Computed values

According to r2SCAN shifted to the HSE06 gap + spin-orbit coupling, Li5BiS4 [Immm] has a static refractive index n(0) of 2.51, a high-frequency dielectric constant of 6.32, an optical constant n at 589 nm of 2.99, a birefringence Δn at long wavelengths of 0.091, a Δn at 589 nm of 0.442 and an absorption threshold for vertical transitions at α = 1 μm⁻¹ of 2.20 eV.

According to r²SCAN, orthorhombic intermetallic La2Ni5Zn5 [Pmmm] has a mean atomic volume of 15.7 Å³ per atom.